First-principles data

| compound | symmetry | case | method | result | observed |
|---|---|---|---|---|---|
| Ag2CdGeSe2Te2 | C2 | - | HSE | theoretical smallest valence-to-conduction band separation at the same k-point 0.97 eV | - |
| zircon-type AsO4Sc | I4_1/amd | - | HSE | theoretical smallest valence-to-conduction band separation at the same k-point 5.99 eV; theoretical band gap including spin-orbit coupling 5.99 eV | - |
| Pb2BrClF2 | P4/nmm | - | HSE | theoretical smallest valence-to-conduction band separation at the same k-point 3.79 eV; theoretical band gap including spin-orbit coupling 3.42 eV | - |
| Sb2TeSe2 | R3m | - | HSE | theoretical smallest valence-to-conduction band separation at the same k-point 0.65 eV; theoretical band gap including spin-orbit coupling 0.33 eV | - |
| O8Sb2Sr3 | R-3m | - | HSE | theoretical smallest valence-to-conduction band separation at the same k-point 4.52 eV | - |
| KLaO4Si | Pnma | - | HSE | theoretical smallest valence-to-conduction band separation at the same k-point 6.47 eV | - |
| Br2O2Pb3 | C2/m | - | HSE | theoretical smallest valence-to-conduction band separation at the same k-point 2.43 eV | - |
| F6GePb | P2_1/c | nonmagnetic calculation | PBE0 | theoretical smallest valence-to-conduction band separation at the same k-point 7.76 eV; density ρ 5.14 g/cm³ | - |
| (NH4)2PtCl6 | Fm-3m | - | HSE | theoretical smallest valence-to-conduction band separation at the same k-point 3.02 eV; theoretical band gap including spin-orbit coupling 2.91 eV | - |
| AgCdGaTe3 | Cm | - | HSE | theoretical smallest valence-to-conduction band separation at the same k-point 0.71 eV; theoretical band gap including spin-orbit coupling 0.56 eV | - |
| CaI4Mn | C2/m | - | HSE | theoretical smallest valence-to-conduction band separation at the same k-point 3.90 eV | - |
| tusionite (B2MnO6Sn) | - | - | HSE | theoretical smallest valence-to-conduction band separation at the same k-point 4.23 eV; density ρ 4.78 g/cm³; energy above the lowest-energy combination of other phases -13 meV atom⁻¹ | density = 4.73 g/cm³ (tusionite) |